Simulation summary

Task: estimate the DFT-r2SCAN result for Ni2Cu3Au3 (P2/m).
Answer: mixing enthalpy with respect to R-3m NiCu3 and R-3m NiAu3 -19.38 meV atom⁻¹

Task: estimate the DFT-PBEsol result for NiCu2Au (P2/m) (remark: doubtful: it includes the strain energy of another functional's geometry).
Answer: mixing enthalpy with respect to R-3m NiCu3 and R-3m NiAu3 10.69 meV atom⁻¹